DFT results

compound  space group  case  functional  result
BaV$_{3}$O$_{8}$  C2/m, #12  -  BEEF-vdW  spin polarization near E$_{F}$ 90.87 %; max. atomic spin moment m$_{s}$ 0.862 μ_B
Co$_{2}$Ni$_{3}$Pd$_{3}$  P2/m, #10  -1% uniaxial strain along [010]  PBEsol  longest Ni–neighbour distance in the first coordination sphere 2.744 Å; avg. transverse strain ε$_{T}$ 0.315 %